When K$_2$SeBr$_6$ (Fm$\bar{3}$m, No. 225) is calculated with DFT-r2SCAN (remark: doubtful), the reciprocal of the direction-averaged inverse hole effective mass is 1.074 m0.
When 4H-SiC is calculated with PET-OMAD-S+D3(BJ) (machine-learned potential), the lowest ω$_{opt}$(Γ) (< 0 if imaginary) is 186.1 cm-1.
When CoNiB$_2$ (I$\bar{4}$m2, No. 119) is calculated with PET-OMat-S (machine-learned potential), the C$_{44}$ is 130.0 GPa, the isotropic Poisson ratio (VRH) is 0.311, the longitudinal sound speed in the polycrystalline material is 7.694 km/s, the v$_t$ (polycrystal) is 4.026 km/s and the Debye temperature derived from elastic moduli is 672.5 K.
We ran DFT-PBEsol on B4N2AsP (P1) (+1% uniaxial strain along [001]) and found that its density of states N(E) averaged over approximately E$_F$ ± 0.2 eV is 0.147 states/eV per atom, its total energy per atom referenced to zero strain is 0.692 meV/atom and its uniaxial stress σ (positive in tension) is 1.990 GPa.